[r2SCAN] monoclinic FeNiF6 [P2_1/c]: energy of formation = -2.26 eV per atom
[PBE] alpha-WNbLiO6: energy of formation = -2.38 eV per atom
[r2SCAN] rhombohedral CrRbF6 [R-3]: energy of formation = -2.70 eV per atom
[r2SCAN] orthorhombic InOsLa6Ge [Immm]: energy of formation = -0.46 eV per atom